Simulation summary

[r2SCAN+rVV10] clean (111) surface of aluminum, surface Al atom (bonded to 9 Al, and to B of the adsorbate; 0.1 Å above the adsorbate-free surface's top heavy atom) beside the adsorbed product of the step BH3 → BH2* + H*, adsorption density 0.91 nm⁻² (remark: the product may have lower forms): shortest bond length Al-Al = 2.73 Å, longest bond length Al-Al = 2.95 Å, bond length Al-B (to the adsorbate) = 2.15 Å